We ran r²SCAN+rVV10 on the neutral N$_{\mathrm{i}}$ defect in Sr$_3$Cr$_2$O$_8$ (R-3m) (periodic cell with 26 atoms) (remark: doubtful: differences from other cells or methods may come from unequal k-meshes, smearings or other settings) and found that its maximum site-projected spin moment is 1.309 μB.
When YAu$_2$Ga$_2$ (P4/nmm) is calculated with PET-MAD-S 1.6 (machine-learned potential), the elastic stiffness coefficient c$_{44}$ is 37.01 GPa, the VRH Poisson's ratio is 0.370, the isotropic aggregate V$_P$ is 3.714 km s⁻¹, the v$_t$ (polycrystal) is 1.688 km s⁻¹ and the Debye temperature derived from elastic moduli is 210.5 K.
When a (110)-oriented Fe$_3$Co$_2$Pt$_4$Ni surface (Pmm2) (8.6 Å thick film) is calculated with DFT-r2SCAN, the surface energy is 1.9 J/m^2.
We ran DFT-r2SCAN on the (001) surface of CdAs2 (P21/c) (8.2 Å film) and found that its surface energy is 0.5 J/m^2.
We ran DFT-HSE06 on the Zn$_{\mathrm{In}}$ defect (6-fold site) in orthorhombic Ba$_2$In$_2$O$_5$ (1-in-8 replacement) and found that its substitutional energy is 2.7 eV.
We ran PET-OMat-S+D3(BJ) (machine-learned potential) on the I$_{\mathrm{Br}}$ defect in cubic CsYbBr$_3$ (Pm-3m) (1-in-24 replacement) and found that its substitutional energy is 0.7 eV.
We ran DFT-PBEsol on a (110)-oriented Sr$_2$GeO$_4$ surface (P2$_1$/m) (7.9 Å thick film) and found that its conduction band minimum below the vacuum level is 1.4 eV.
When a (11-20)-oriented CsLiTlBi surface (R3m) (4.9 Å thick film) is calculated with DFT-PBEsol, the surface energy is 0.3 J/m^2.
We ran HSE12s on Y$_7$ScSi$_8$ (Pmm2) (middle impurity pair) and found that its density of states within about 0.4 eV of the Fermi energy is 0.433 states/eV per atom.
We ran DFT-HSE06 on Se substituting for O in Zr3O (P6322) (1 in 6) and found that its density of states within about 0.4 eV of the Fermi energy is 0.462 states/eV per atom.
We ran BEEF-vdW on the Al$_{\mathrm{Ga}}$ defect in Ti$_3$Zn$_2$Ga (C2/m) (1-in-6 replacement) and found that its density of states within about 0.4 eV of the Fermi energy is 0.920 states/eV per atom.
When the N$_{\mathrm{O}}$ defect (site 2 of 7) in Li$_2$Ti$_6$O$_{13}$ (C2/m) (7.69% N substitution) is calculated with DFT-r2SCAN, the net spin magnetic moment per cell is 1 μB and the maximum site-projected spin moment is 0.543 μB.